Task: estimate the r2SCAN+rVV10 result for a sheet of ZrSe2.
Answer: E_vac − E_VBM 5.9 eV

Q: What does DFT (PBE) give for an ultrathin sheet of WMoTeS3 (remark: doubtful)?
A: The E_vac − E_VBM is 5.6 eV.